1. Al2Se2Te [I41md]: DFT (LDA) computed widest band gap in the vicinity of the Fermi level 2.324 eV, computed occupied-unoccupied gap 2.324 eV
2. fluorite-type Sn$_2$Pt (110), t$_{film}$ = 4.6 Å: DFT-r2SCAN surface energy γ 0.74 J/m2
3. Ge3Si6C [Imm2], neutral Si-on-Ge antisite (site 1 of 3), 50-atom cell: DFT-r2SCAN mean outward relaxation of the nearest neighbours around the defect -0.032 Å, maximum change in position of a host atom 0.034 Å
4. ScCa$_2$O$_3$ (001) [Immm], t$_{film}$ = 14.8 Å: HSE03 near-Fermi-level density of states (DOS, window half-width ≈ 0.2 eV) 0.238 states/eV per atom
5. Mg3Y2Sc [P4/mmm], (110) surface, 5.2 Å film: PET-OMAD-S (machine-learned potential) surface energy γ 0.92 J/m2
6. Mg3Y3Au2Cu [P-62m], (10-10) surface, 13.0 Å film: PET-OMAD-S (machine-learned potential) surface energy γ 1.17 J/m2
7. ZrScSi [P$\bar{6}$2m], neutral Sc antisite on the Si site (next to 6 Sc and 3 Zr), 27-atom cell, μ$_i$ = μ$_i$(pure element): DFT-PBEsol E$_f$ 3.56 eV
8. In$_5$Sr (10$\bar{1}$0) [P6/mmm], t$_{film}$ = 13.4 Å: DFT-r2SCAN surface energy γ 0.64 J/m2
9. Y$_4$SeS$_4$ [P$\bar{1}$]: DFT-PBEsol mean atomic volume 23.4 A^3/atom
10. Co$_4$LaB [P6/mmm]: DFT-HSE06 (remark: doubtful: it relaxed to a cell whose proportions differ from the given one's by over 8%) near-Fermi-level density of states (DOS, window half-width ≈ 0.4 eV) 0.372 states/eV per atom, spin polarization around the Fermi energy -8.31 %, maximum site-projected spin moment 2.138 Bohr magnetons
11. Pd$_2$Pt$_5$Nb [I4/mmm], neutral Pt vacancy (next to 4 Nb and 8 Pt), cell size N$_{atoms}$ = 32: optB88-vdW near-Fermi-level density of states (DOS, window half-width ≈ 0.4 eV) 0.785 states/eV per atom
12. barium stannate (BaSnO$_3$) [R$\bar{3}$], (11$\bar{2}$0)-oriented surface, t$_{film}$ = 5.7 Å: r2SCAN+D3(BJ) surface energy γ 0.87 J/m2
13. Co$_3$Sc$_2$Si (10$\bar{1}$0) [P6$_3$/mmc], t$_{film}$ = 4.3 Å: DFT-r2SCAN (remark: doubtful) work function 3.45 eV
14. AcOH [R$\bar{3}$m], N substituting for O, 1 out of 8: HISS computed occupied-unoccupied gap 2.432 eV, net spin magnetisation per cell 1 Bohr magnetons, maximum site-projected spin moment 0.803 Bohr magnetons
15. NbRuCo [P63/mmc], (11-20) surface, 8.4 Å film: DFT-HSE06 computed VBM–CBM gap 0.00 eV
16. Al$_6$CuIrTi [P4mm], neutral Ti antisite on the Ir site, cell size N$_{atoms}$ = 36: rSCAN near-Fermi-level density of states (DOS, window half-width ≈ 0.4 eV) 0.441 states/eV per atom
17. Cu$_3$AgSr$_2$P$_4$ [P$\bar{4}$m2], neutral P vacancy (site 2 of 3), 30-atom cell, μ$_i$ = μ$_i$(pure element): DFT-PBEsol (remark: doubtful: it relaxed to a cell whose proportions differ from the given one's by over 8%) E$_f$ 0.49 eV
18. Y6As2PTe3 [P-1], neutral P interstitial, 36-atom cell: DFT-HSE06 near-Fermi-level density of states (DOS, window half-width ≈ 0.4 eV) 0.270 states/eV per atom
19. Ca$_2$TeCl$_2$ [P$\bar{3}$m1], Br substituting for Te, 1 out of 6: DFT (LDA) (remark: doubtful) net spin magnetisation per cell 0.000 Bohr magnetons, maximum site-projected spin moment 0.000 Bohr magnetons
20. SnV$_7$ (100) [I4/mmm], t$_{film}$ = 8.5 Å: DFT-HSE06 (remark: doubtful: it includes the strain energy of another functional's geometry) surface energy γ 2.47 J/m2
21. AlGa$_2$As$_3$ [C222$_1$], Zn substituting for Ga (site 1 of 2), 1 out of 8: DFT-r2SCAN unit-cell parameter a 5.654 Å, cell length b 17.06 Å, lattice parameter c 5.662 Å, average distance from the dopant site to its 4 nearest neighbors 2.441 Å, change in cell volume per atom -0.212 %
22. Al$_2$CuZr [C2/m], Ta substituting for Zr (16-fold site), 1 out of 9: r2SCAN+SOC (remark: doubtful: it includes the strain energy of another functional's geometry) substitution energy 0.83 eV
23. SrLiAs (010) [Pnma], t$_{film}$ = 4.5 Å: BEEF-vdW computed smallest valence-to-conduction band gap at the same k-point 0.434 eV
24. RhNiCuZn [F-43m], (110) surface, 6.1 Å film: DFT (LDA) (remark: doubtful: it includes the strain energy of another functional's geometry) surface energy γ 2.13 J/m2
25. HfPtS3Se [Pm], sheet, 1 layer: r2SCAN+D3(BJ) heat of formation -1.00 eV/atom
26. VAg$_2$LiS$_3$Se [Cm]: DFT-PBEsol (remark: doubtful) electron effective mass m* 2.42 m₀
27. CsBe2I5 [C2], neutral Be vacancy, 32-atom cell, from the pure elements: PET-OMat-S (machine-learned potential) E$_f$ 2.49 eV
28. PtPd$_5$Fe$_2$ [I4/mmm]: DFT-PBEsol near-Fermi-level density of states (DOS, window half-width ≈ 0.4 eV) 1.062 states/eV per atom, spin polarization around the Fermi energy -48.00 %, maximum site-projected spin moment 3.232 Bohr magnetons, MAE per atom (> 0 for easy axis) 0.101 meV/atom, K$_{MCA}$ (> 0 for an easy axis) 1.158 MJ/m³, atomic orbital magnetic moment (most magnetic element) 0.081 Bohr magnetons
29. ordered In$_{0.25}$Ga$_{0.75}$Se, Si substituting for Ga (site 1 of 3) in a sheet, 16.7% Si-doped: DFT-PBEsol (remark: doubtful) work function 3.95 eV
30. Ir3Zn [I4/mmm]: DFT-r2SCAN unit-cell parameter a 3.840 Å, lattice parameter c 7.581 Å
31. PbF$_3$ (001) [Fm$\bar{3}$m], t$_{film}$ = 18.0 Å: DFT-PBEsol surface energy γ 0.18 J/m2
32. Cs2NaTiCl6, (110) film, about 11 Å thick, with Br for the outermost Cl: DFT-PBEsol mean nearest-neighbour (NN) spacing 2.684 Å, thickness d from the bottommost to the topmost atom 10.88 Å, nearest-neighbor distance between a substituted site and the rest of the film 2.464 Å